First-principles data

At the r²SCAN level, a two-dimensional structure of SnSSe (remark: without LO-TO splitting) shows an ω_max(Γ) of 346 cm-1.